{"compound": "Si: silicon with 1 B and 1 Si added, structure 5ab58b", "method": "PBEsol", "energy relative to the starting structure [eV]": -0.12}